Simulation summary

With r²SCAN0, we obtain for Cr2TeO6 (P42/mnm) (spins alternating (100) planes) a net magnetic moment μ of 0.00 μB/atom.
Calculations on RhAlCu2 (Pmm2) with WC yield an average volume per atom of 12.8 Å³ per atom.